Within MACE-MPA-0 (machine-learned potential), NbTaLi$_2$O$_6$ (#15) is found to have an ω$_{max}$(Γ) of the simulation cell of 726.0 cm⁻¹ and a relative energy vs. C2 ordering of 0.001 meV atom⁻¹.